With rVV10, we obtain for ordered In0.75Ga0.25Se (space group R3m) (+0.8% uniaxial strain along [11-20]) a lowest Γ-point phonon frequency excluding acoustic modes (imaginary reported as negative) of 18.27 1/cm.
Calculations on Pb7SnTe8 (space group P4/mmm) with r2SCAN meta-GGA yield a calculated density of 7.776 g/cm³, a mean nearest-neighbour distance of 3.245 Å, a cell length a of 6.515 Å, a c of 13.03 Å and a ⟨dNN⟩ (Te site, 6-fold coordination) of 3.258 Å.
With DSH, we obtain for Ag2SnCl6 (space group R-3) a calculated E_gap of 4.99 eV.
With r²SCAN+rVV10, we obtain for CdSnGe2O6 (space group R3) a calculated density of 5.951 g/cm³, a mean nearest-neighbour distance of 1.933 Å and a cell length a of 5.013 Å.
Calculations on ScGa4N5 (space group I4/m) with HSE06 hybrid DFT yield a calculated density of 6.691 g/cm³, a mean nearest-neighbour distance of 2.054 Å, a cell length a of 6.701 Å, a c of 4.353 Å and a ⟨dNN⟩ (Ga site, 6-fold coordination) of 2.127 Å.
Calculations on RhCu3 (space group Pmmm) (on the lattice of AuCu3) with r2SCAN meta-GGA yield a spin polarization near EF of -38.39 % and a highest spin moment of any atom of 0.629 μ_B.
Calculations on ZrCuZn2 (space group F-43m) with DFT (PBEsol) yield a bulk resistivity at room temperature of 19.9 μΩ cm.
Calculations on MgZrAuAg (space group F-43m) with PBEsol+SOC yield a bulk modulus B of 119 GPa.
Calculations on GeSH2 (space group Cm) with rVV10 yield a volume per atom of 18.8 Å³/atom.
With HSE06 hybrid DFT, we obtain for In3YSb2Te6 (space group Cm) a volume per atom of 34.4 Å³/atom.
With WC, we obtain for InMoO4F (space group C2/m) (remark: doubtful: it includes the strain energy of another functional's geometry) a formation energy per atom of -1.98 eV atom⁻¹.
With r2SCAN meta-GGA, we obtain for Ag2ScSn (space group P4/mmm) a volume per atom of 19.9 Å³/atom.
With r2SCAN meta-GGA, we obtain for LaInSi2 (space group P-3m1) (-1.5% biaxial strain in the (11-20) plane) an electronic DOS in a window of about ±0.2 eV centered on the Fermi energy of 0.277 states/eV per atom, a strain-induced change in total energy of 4.140 meV/atom and a half-trace of the in-plane stress tensor (compression negative) of -1.882 GPa.
Calculations on ordered Pd2Ge0.5Si0.5 (space group P4/mmm) with DFT-LDA (remark: doubtful) yield an electronic DOS in a window of about ±0.2 eV centered on the Fermi energy of 0.366 states/eV per atom.
Calculations on RbBa2O6At (space group R-3) with r²SCAN+D3(BJ)-ATM (remark: without LO-TO splitting) yield a highest optical phonon frequency at Γ of 654 1/cm.
Calculations on Tl4SbPBi2 (space group I-4) with MACE-MPA-0 (machine-learned potential) yield a second-order elastic constant C44 of 3.54 GPa, a Poisson's ratio (Hill) of 0.431, a speed of sound (longitudinal, polycrystalline) of 2.210 km s⁻¹, a transverse elastic wave velocity in the polycrystal of 0.767 km s⁻¹ and a Debye temperature from elastic wave velocities of 77.97 K.
Calculations on Hf2TiSe4Te2 (space group P3m1) with DFT-LDA (remark: doubtful: it includes the strain energy of another functional's geometry) yield a formation energy per atom of -1.08 eV atom⁻¹.
Calculations on AuPt2Zn (space group P4/mmm) with DFT (PBEsol) yield a volume per atom of 15.1 Å³/atom.
With HSE06 hybrid DFT, we obtain for Pt2Fe5Pd (space group I4/mmm) (remark: doubtful: it relaxed to a cell whose proportions differ from the given one's by over 8%) a calculated E_gap of 0.00 eV.
Calculations on Zn2HfSnO6 (space group P21/c) with r²SCAN+D3(BJ) yield an electron effective mass m* of 0.29 mₑ.
Calculations on SnPb6Si (space group P3m1) with HSE06 hybrid DFT yield a formation energy per atom of 0.32 eV atom⁻¹.
Calculations on Zr6C2B (space group P-31m) with HSE06 hybrid DFT yield an electronic DOS in a window of about ±0.2 eV centered on the Fermi energy of 0.442 states/eV per atom.
Calculations on V6Mo3Al2Zn (space group Immm) with r2SCAN meta-GGA yield a bulk modulus B of 194 GPa.
With DFT (PBEsol), we obtain for ZnIn2 (space group I4/mcm) a ρ0λ along c of 8.224 10⁻¹⁶ Ω m².